Computed values

| Crystal | System | Method | Effective coordination number (ECN) of F | Mean F bond length [Å] |
|---|---|---|---|---|
| antipolar orthorhombic (Pbca) ZrO2 with N on 3.12% of the anion sites and F on 3.12% of the anion sites | stress-free, Zr32O60N2F2 cell | r2SCAN+rVV10 | 3.0 | 2.262 |
| non-polar orthorhombic (Pbcn) HfO2 with N on 1.56% of the anion sites and F on 1.56% of the anion sites | stress-free, Hf32O62NF cell | r2SCAN+rVV10 | 3.0 | 2.248 |